First-principles data

Calculations on Cs3Ac2NpTe6 [C2/m] with r²SCAN+rVV10 yield a nearest neighbours (Np–Te) of 3.21 Å, a nearest neighbours (Ac–Te) of 3.33 Å and a nearest neighbours (Cs–Te) of 3.80 Å.
With r2SCAN meta-GGA, we obtain for Ti₆FeSn₂ [P-62m, No. 189] a nearest neighbours (Ti–Fe) of 2.42 Å and a nearest neighbours (Ti–Sn) of 2.86 Å.
Calculations on SrBiO₃ [R-3c, No. 167] with r2SCAN meta-GGA yield a nearest neighbours (Bi–O) of 2.20 Å and a nearest neighbours (Sr–O) of 2.50 Å.
Calculations on Tl₂HgI₈ [C2/m, No. 12] with r²SCAN+rVV10 yield a nearest neighbours (Tl–I) of 2.76 Å and a nearest neighbours (Hg–I) of 2.98 Å.
With r²SCAN+rVV10, we obtain for NH4Sn(HPO4)F [Pnma] a nearest neighbours (H–O) of 1.01 Å, a nearest neighbours (N–H) of 1.02 Å, a nearest neighbours (P–O) of 1.52 Å, a nearest neighbours (H–F) of 1.74 Å and a nearest neighbours (Sn–F) of 2.06 Å.
With r2SCAN meta-GGA, we obtain for KGaAs₂O₇ [P-1, No. 2] a nearest neighbours (As–O) of 1.66 Å, a nearest neighbours (Ga–O) of 1.94 Å and a nearest neighbours (K–O) of 2.75 Å.
Calculations on CaNi5Ge3 [P4/mbm] with r2SCAN meta-GGA yield a nearest neighbours (Ni–Ge) of 2.34 Å, a nearest neighbours (Ni–Ni) of 2.42 Å and a nearest neighbours (Ca–Ni) of 3.10 Å.
Calculations on V5Ni2Rh5 [C2/m] with r2SCAN meta-GGA yield a nearest neighbours (V–Ni) of 2.37 Å, a nearest neighbours (V–V) of 2.41 Å and a nearest neighbours (V–Rh) of 2.50 Å.
Calculations on AgBiGeTe₃ [P2₁/m, No. 11] with r²SCAN+rVV10 yield a nearest neighbours (Ge–Te) of 2.78 Å, a nearest neighbours (Ag–Te) of 2.79 Å and a nearest neighbours (Bi–Te) of 3.10 Å.
Calculations on AcPdGa [P-6m2, No. 187] with r2SCAN meta-GGA yield a nearest neighbours (Pd–Ga) of 2.60 Å and a nearest neighbours (Ac–Ga) of 3.36 Å.
Calculations on Rb₂MoI₂Br₄ [C2/m, No. 12] with r²SCAN+U+rVV10 yield a nearest neighbours (Mo–Br) of 2.54 Å, a nearest neighbours (Mo–I) of 2.81 Å and a nearest neighbours (Rb–I) of 3.68 Å.
With r2SCAN meta-GGA, we obtain for CoNiPd₂As₂ [Ibam, No. 72] a nearest neighbours (Co–As) of 2.31 Å, a nearest neighbours (Ni–As) of 2.36 Å and a nearest neighbours (Pd–As) of 2.45 Å.